DFT results

Q: What does r2SCAN+rVV10 give for Rb$_{2}$MoO$_{4}$ [Fd-3m]?
A: The modulus of elasticity in shear is 21 GPa and the Young's modulus of elasticity is 54 GPa.

Task: estimate the r2SCAN+rVV10 result for CaMg$_{2}$N$_{2}$ [P-3m1].
Answer: modulus of elasticity in shear 84 GPa and Young's modulus of elasticity 202 GPa

Q: What does r2SCAN give for TiAlB$_{4}$ [P6/mmm]?
A: The modulus of elasticity in shear is 168 GPa and the Young's modulus of elasticity is 402 GPa.

Task: estimate the r2SCAN+D4 result for GeSbBr [P-3m1].
Answer: modulus of elasticity in shear 12 GPa and Young's modulus of elasticity 30 GPa

Task: estimate the r2SCAN result for HfTaB4 [P6/mmm].
Answer: modulus of elasticity in shear 236 GPa and Young's modulus of elasticity 554 GPa

Q: What does r2SCAN give for YZrFe$_{6}$B$_{4}$ [Pmmm]?
A: The modulus of elasticity in shear is 103 GPa and the Young's modulus of elasticity is 261 GPa.

Task: estimate the r2SCAN result for GeSiB5 [P21/c].
Answer: modulus of elasticity in shear 144 GPa and Young's modulus of elasticity 334 GPa

Task: estimate the r2SCAN result for Li$_{3}$PO$_{4}$ [P-43m].
Answer: modulus of elasticity in shear 48.9 GPa and Young's modulus of elasticity 122 GPa

Task: estimate the r2SCAN result for tetragonal LaOF.
Answer: modulus of elasticity in shear 52 GPa and Young's modulus of elasticity 135 GPa

Q: What does r2SCAN give for Ba$_{2}$Sr$_{4}$La$_{3}$W$_{6}$N$_{18}$ [Immm]?
A: The modulus of elasticity in shear is 77 GPa and the Young's modulus of elasticity is 197 GPa.

Q: What does r2SCAN+rVV10 give for CaSe$_{2}$ [Pa-3]?
A: The modulus of elasticity in shear is 14.8 GPa and the Young's modulus of elasticity is 40 GPa.

Q: What does r2SCAN+rVV10 give for RhCuAl$_{2}$ [Cmme]?
A: The modulus of elasticity in shear is 104 GPa and the Young's modulus of elasticity is 262 GPa.